α-Al₂O₃ (R3̄c), defect pair of Al-site C and Al-site Zr (C_Al–Zr_Al), charge -1, spin 1/2, about C1 symmetry, nucleus: O with 1 C at 1.28 Å and 3 Al at 1.90 to 2.23 Å, 1.28 Å from the atom with the most spin
functional: DD-PBE0 on HSE06 geometries
remark: this charge is never the stable one
isotropic ¹⁷O hyperfine coupling a: -10.6 MHz
axial ¹⁷O hyperfine coupling b (A∥ = a + 2b): -15.9 MHz
net spin on the atom (in its Voronoi cell): 0.081 electrons

monoclinic HfO2 (P21/c), Nb on Hf's site next to Y on Hf's site, charge +1, spin 1/2, about C1 symmetry, nucleus: Y with 7 O at 2.16 to 2.37 Å, part of the defect, 2.37 Å from the atom with the most spin
functional: HSE06
remark: the isotropic part lacks core polarization
principal ⁸⁹Y hyperfine value (smallest in size): 2.56 MHz
principal ⁸⁹Y hyperfine value (middle in size): 2.93 MHz
principal ⁸⁹Y hyperfine value (largest in size): 3.16 MHz

β-Ga₂O₃, defect pair of Ga-site Fe and Ga-site In (Fe_Ga–In_Ga), charge 0, spin 5/2, on the Ga site with 6 O at a mean 2.00 Å and the Ga site with 6 O at a mean 2.00 Å, about C1 symmetry, nucleus: O with 1 Ga at 1.82 Å, 1 Fe at 1.94 Å and 1 In at 2.10 Å, 1.94 Å from the atom with the most spin
functional: HSE06
principal ¹⁷O hyperfine value (smallest in size): -10.7 MHz
principal ¹⁷O hyperfine value (middle in size): -12.9 MHz
principal ¹⁷O hyperfine value (largest in size): -18.8 MHz
core-polarization part of the isotropic ¹⁷O hyperfine coupling: 3.64 MHz

amorphous In-Ga oxide (In:Ga = 1:5), Ga atom (bonded to 5 O; 3.98 Å from the defect) at interstitial H (charge -1; as H on metal; nearest metals Ga at 1.5 Å, Ga at 2.7 Å, Ga at 2.9 Å, In at 3.2 Å and Ga at 3.3 Å)
functional: HSE06 on r2SCAN geometries
remark: such values missed their lab check; a learned potential made the glass; usually not the lowest form at this charge; includes a lasting rearrangement of the glass
quadrupole coupling C_Q of ⁷¹Ga: -28.0 MHz

rock salt MgO, defect pair of O-site N and Mg-site Na (N_O–Na_Mg), in its lowest form at each charge
functional: r2SCAN
remark: the supercell may bias an open shell's anisotropy; not checked against measurements
lowest principal value of the elastic dipole (positive if it expands the crystal) (charge 0): 5.0 eV
middle principal value of the elastic dipole (positive if it expands the crystal) (charge 0): 7.6 eV
highest principal value of the elastic dipole (positive if it expands the crystal) (charge 0): 11.8 eV

zinc-blende GaAs (F-43m), interstitial C, charge 0, Cs but nearly C2v symmetry, local vibrational mode: the 2nd highest of 2
functional: r2SCAN
remark: the ground state's spin is unsure
harmonic wavenumber: 716 cm-1
harmonic wavenumber (64-site cell, one k-point): 706 cm-1
harmonic wavenumber (¹³C in place of ¹²C at the defect's C): 690 cm-1

amorphous InGaZnO₄ with 6.9 OH/nm², loss peak (mostly the O-H stretch of hydrogen-bonded OH bonded to Ga and In) in the infrared difference spectrum (after less before, reacting groups only, field normal to the surface, 20 cm-1 line width) of the step O-H* + O-MoO2Cl* → (O)2MoO2* + HCl (earlier: MoO2Cl2 binds at O-H and loses Cl as HCl), 1.2 nm² cell
functional: r2SCAN+rVV10
remark: such values missed their lab check in r2SCAN+rVV10; one small patch, and a learned potential made the glass; the product may have lower forms
harmonic wavenumber: 3372 cm-1

a-SiO₂ (4.1 F/nm²), etch step (*O)SiF3 + *Si-F → *O-*Si + SiF4(g), where the two that stay were already bonded before the step (SiF4 leaving, with a neighbour's F; once the site has reacted with 1 HF), at the Si that starts bonded to F at 1.56, F at 1.57, F at 1.57 and O at 1.61 Å, whose 1.61 Å bond breaks, 1.45 nm² cell
functional: RPBE//r2SCAN+rVV10
remark: r2SCAN+rVV10 missed its lab check on desorption; one patch of a glass that a learned potential made; one site of one small amorphous model; the surface is metastable, as it has a lower form
reaction energy (to the separated products): 2.40 eV

clean Si(100)-p(2×2) (buckled dimers) + 10.2 Cl/nm², one impact of a neutral 35 eV Ar atom, incident along the normal, on a line that passes 1.55 Å from Cl 0.7 Å below the top and 1.81 Å from Cl 1.9 Å below the top, slab at 0 K
functional: r2SCAN molecular dynamics
remark: not checked against measurements; a longer run might end differently; one trajectory, not a mean
number of the slab's bonds left broken (between the atoms that remain, after relaxing): 2
number of new bonds in the slab (between the atoms that remain, after relaxing): 2

gas-phase abstraction Sc(Me-amd)3 + OH → Sc(CH3NC(CH2)NCH3)(Me-amd)2 + H2O, Me-amd: N,N'-dimethylacetamidinate
functional: ωB97M-V//ωB97X-D3(BJ)
remark: this method missed its lab check on transition metals' reaction enthalpies
reaction enthalpy at 298 K: -84.3 kJ/mol
Gibbs energy of reaction at 100 °C and 1 bar: -93.5 kJ/mol
Gibbs energy of reaction at 200 °C and 1 bar: -96.3 kJ/mol
Gibbs energy of reaction at 300 °C and 1 bar: -99.3 kJ/mol
Gibbs energy of reaction at 400 °C and 1 bar: -102.3 kJ/mol

amorphous In-Ga-Zn oxide (In:Ga:Zn = 3:1:1), In atom (bonded to 6 O at 2.09 to 2.26 Å), defect-free, quenched sample 7
functional: HSE06 on r2SCAN geometries
remark: such values missed their lab check, which had only other elements; a learned potential made the glass
quadrupole coupling C_Q of ¹¹⁵In: -146 MHz

the aqueous cleavage of the Ge-Ge bond of Ge(OH)3-GeH3 (a cluster model of germanium) by F⁻ with NH4⁺, 3 further explicit waters, etchant at 1 mol/L, its parts already together, associative path
functional: LC-ωPBE-D3(BJ)/SMD//B3LYP-D4
remark: this method missed its lab check; ωB97M-V's barriers for Ge and SiGe are far above those from measured etch rates
Gibbs energy barrier at 25 °C (largest rise from the reactants or any minimum reached first): 147.2 kJ/mol
log10 of the Eyring rate per bond in s⁻¹ (25 °C, 1 mol/L of preassociated etchant): -13.0